With r²SCAN ΔSCF on r²SCAN+rVV10 geometries, we obtain for a surface Ga atom (bonded to 5 O; 1.7 Å below the adsorbate-free surface's top heavy atom) beside reacted SiF4 (split into F3Si (on Ga and O) and F (on Ga)) on bare (010) face of beta-Ga2O3 (coverage 0.73 × 10¹⁴ cm⁻²) (remark: its lab check passed, but had no case like this; the surface is metastable, as it has a lower form; its calibration, in a metal, may not carry over; other products may be lower) a core-level Ga 2p3/2 binding energy (from the vacuum level of the adsorbate-free surface, calibrated to one measured line) of 1123.87 eV.
With PBEsol ΔSCF on r²SCAN+rVV10 geometries, we obtain for a surface Ga atom (bonded to 3 N, and to O of the adsorbate; level with the adsorbate-free surface's top heavy atom) beside intact adsorbed W(CO)6 on bare, unpassivated (10-10) GaN (coverage 1.01 × 10¹⁴ cm⁻²) (remark: its lab check passed, but had no case like this; its calibration, in a metal, may not carry over; at best metastable, as a reacted form is lower) a core-level Ga 2p3/2 binding energy (from the vacuum level of the adsorbate-free surface, calibrated to one measured line) of 1121.89 eV.